- YHBrI (P63mc), +1% uniaxial strain along [0001]: r2SCAN+D3(BJ) total energy per atom referenced to zero strain 0.204 meV per atom, longitudinal stress in uniaxial tension (+) or compression (−) 0.258 GPa
- trigonal elemental selenium (#152), ε = +1.5% along [1-100], all other strain components zero: rVV10 (remark: doubtful: it relaxed to a cell whose proportions differ from the given one's by over 8%) total energy per atom referenced to zero strain 0.576 meV per atom, longitudinal stress in uniaxial tension (+) or compression (−) 0.447 GPa
- carborundum (#12), -2.4% uniaxial strain parallel to [100]: r²SCAN total energy per atom referenced to zero strain 8.474 meV per atom, longitudinal stress in uniaxial tension (+) or compression (−) -10.51 GPa
- InGa₅Sb₆ (#156), -3% biaxial strain parallel to (10-10), zero out-of-plane strain: PET-OMat-S (machine-learned potential) total energy per atom referenced to zero strain 19.20 meV per atom, avg. in-plane stress (+ = tension) -3.531 GPa
- Na₂LiTlI₄ (#65), (010) in-plane biaxial strain of +0.5%: r²SCAN total energy per atom referenced to zero strain 0.198 meV per atom, avg. in-plane stress (+ = tension) 0.180 GPa
- B₃PAsSb (#156), -0.8% uniaxial strain parallel to [0001]: MACE-MPA-0 (machine-learned potential) total energy per atom referenced to zero strain 0.679 meV per atom, longitudinal stress in uniaxial tension (+) or compression (−) -1.876 GPa
- Ga₂Se₂Te (#109), (100) in-plane biaxial strain of +4.5%: r²SCAN total energy per atom referenced to zero strain 20.48 meV per atom, avg. in-plane stress (+ = tension) 2.354 GPa
- ordered AlP₀.₂₅As₀.₇₅ (#160), (0001) in-plane biaxial strain of +1%: GFN1-xTB (tight binding) total energy per atom referenced to zero strain 1.792 meV per atom, avg. in-plane stress (+ = tension) 1.315 GPa
- Ag₂CuAsTe₄ (#82), (110) in-plane biaxial strain of +1%: HISS total energy per atom referenced to zero strain 1.396 meV per atom, avg. in-plane stress (+ = tension) 0.754 GPa
- In₂AlP₂As (#119), (001) in-plane biaxial strain of -1.6%: PET-OMAD-S+D3(BJ) (machine-learned potential) total energy per atom referenced to zero strain 3.467 meV per atom, avg. in-plane stress (+ = tension) -1.486 GPa
- Ag₂CdGeSe₃Te (#8), (010) in-plane biaxial strain of +0.8%: r²SCAN total energy per atom referenced to zero strain 0.818 meV per atom, avg. in-plane stress (+ = tension) 0.589 GPa
- scandium orthotantalate (#15), (001) in-plane biaxial strain of -3.6%: PBEsol total energy per atom referenced to zero strain 24.62 meV per atom, avg. in-plane stress (+ = tension) -10.60 GPa
- ordered In₂S₂Te₀.₅Se₀.₅ (#44), +1.5% shear deformation between [010] and [001]: PBEsol total energy per atom referenced to zero strain 0.263 meV per atom, shear component of the stress tensor 0.182 GPa
- BaAg2GeSSe3 (P1), -1% uniaxial strain along [100]: PBEsol total energy per atom referenced to zero strain 0.280 meV per atom, longitudinal stress in uniaxial tension (+) or compression (−) -0.358 GPa
- ordered Zn₀.₅Hg₀.₅Se₀.₅Te₀.₅ (#156), (001) in-plane biaxial strain of -3%: Stillinger-Weber (force field) total energy per atom referenced to zero strain 14.27 meV per atom, avg. in-plane stress (+ = tension) -2.959 GPa
- Ca₂PbBr₆ (#12), +2.4% biaxial strain parallel to (001), zero out-of-plane strain: r2SCAN+D3(BJ) total energy per atom referenced to zero strain 4.541 meV per atom, avg. in-plane stress (+ = tension) 0.848 GPa
- Y2ZnIn (P4/mmm), +1.2% uniaxial strain along [001]: MACE-MPA-0 (machine-learned potential) total energy per atom referenced to zero strain 0.421 meV per atom, longitudinal stress in uniaxial tension (+) or compression (−) 0.445 GPa
- ordered Bi₂Se₀.₅Te₂.₅ (#166), +0.8% uniaxial strain parallel to [1-100]: r2SCAN+rVV10 total energy per atom referenced to zero strain 0.357 meV per atom, longitudinal stress in uniaxial tension (+) or compression (−) 0.426 GPa
- gamma-TiCu, (110) in-plane biaxial strain of +3%: EAM (force field) total energy per atom referenced to zero strain 15.99 meV per atom, avg. in-plane stress (+ = tension) 5.272 GPa
- Sc₆Bi₂SbS₃ (#12), ε = +1.6% along [010], all other strain components zero: MACE-MPA-0 (machine-learned potential) total energy per atom referenced to zero strain 1.845 meV per atom, longitudinal stress in uniaxial tension (+) or compression (−) 1.675 GPa
- Ruddlesden–Popper Sr₃Ti₂O₇ (#139), +2.25% shear deformation between [100] and [001]: r2SCAN+D3(BJ) total energy per atom referenced to zero strain 1.693 meV per atom, shear component of the stress tensor 1.886 GPa
- Cd₃Zn₃SeTe₅ (#156), +2% uniaxial strain parallel to [0001]: r²SCAN total energy per atom referenced to zero strain 2.812 meV per atom, longitudinal stress in uniaxial tension (+) or compression (−) 1.468 GPa
- Mg₃SSe₂ (#71), (001) in-plane biaxial strain of -2%: r2SCAN+rVV10 total energy per atom referenced to zero strain 8.081 meV per atom, avg. in-plane stress (+ = tension) -3.413 GPa
- stannite-type copper cadmium tin selenide, (100) in-plane biaxial strain of -2.4%: CHGNet 0.3.0 (machine-learned potential) total energy per atom referenced to zero strain 1.441 meV per atom, avg. in-plane stress (+ = tension) -0.390 GPa